DFT results

MS-PBEl run on Ga3NAsSb(010) surface (Imm2, No. 44), 7.8 Å thick layer (remark: doubtful: it includes the strain energy of another functional's geometry) finished: E_surf = 0.3 J/m²
LDA run on CoRh2Mo(100) surface (I4/mmm, No. 139), 3.8 Å thick layer (remark: doubtful: it includes the strain energy of another functional's geometry) finished: E_surf = 3.3 J/m²
HSE06 run on LaIrGeN (P4/nmm), (100) surface, 12.1 Å film (remark: doubtful: it includes the strain energy of another functional's geometry) finished: E_surf = 1.3 J/m²
PET-MAD-S 1.6 (machine-learned potential) run on Sr2N2F(010) surface (C2/c, No. 15), 8.4 Å thick layer finished: E_surf = 0.8 J/m²
PBEsol run on Ga3PdPt2Mg3(10-10) surface (P-62m, No. 189), 6.0 Å thick layer finished: E_surf = 1.4 J/m²
mBEEF run on Zn5Ni2La(010) surface (Immm, No. 71), 7.2 Å thick layer (remark: doubtful: it includes the strain energy of another functional's geometry) finished: E_surf = 1.2 J/m²
MACE-MPA-0 (machine-learned potential) run on BaYPt2P2 (P-3m1), (11-20) surface, 4.1 Å film finished: E_surf = 1.0 J/m²
vdW-DF3-opt2 run on SnNbTi2(110) surface (Cmcm, No. 63), 10.4 Å thick layer (remark: doubtful: it includes the strain energy of another functional's geometry) finished: E_surf = 1.7 J/m²
SOGGA run on La2InGe (Amm2), (110) surface, 9.4 Å film (remark: doubtful: it includes the strain energy of another functional's geometry) finished: E_surf = 0.9 J/m²
LDA run on Al3CuAg4(110) surface (P2/m, No. 10), 12.3 Å thick layer (remark: doubtful: it includes the strain energy of another functional's geometry) finished: E_surf = 1.2 J/m²
r2SCAN run on Ga2Ag3(10-11) surface (R-3, No. 148), 12.0 Å thick layer (remark: doubtful: the cells may differ in a second way, such as a distortion that only some of them made, so their differences needn't come from the stated change) finished: E_surf = 0.5 J/m²
PET-OMat-S (machine-learned potential) run on Ni5Ru(010) surface (Pmmn, No. 59), 11.2 Å thick layer finished: E_surf = 2.2 J/m²
HSE12 run on Sr4RhAg2 (C2/m), (110) surface, 8.8 Å film (remark: doubtful: it includes the strain energy of another functional's geometry) finished: E_surf = 0.6 J/m²
vdW-DF-C09 run on BaScAgS2Se (Cmcm), (110) surface, 3.8 Å film (remark: doubtful: it includes the strain energy of another functional's geometry) finished: E_surf = 0.9 J/m²
LDA run on Sn2Ti2Sc2O(100) surface (I4/mmm, No. 139), 10.3 Å thick layer (remark: doubtful: it includes the strain energy of another functional's geometry) finished: E_surf = 1.7 J/m²
LDA run on Sn3Pd2RhY3(10-10) surface (P-62m, No. 189), 13.0 Å thick layer (remark: doubtful: it includes the strain energy of another functional's geometry) finished: E_surf = 1.6 J/m²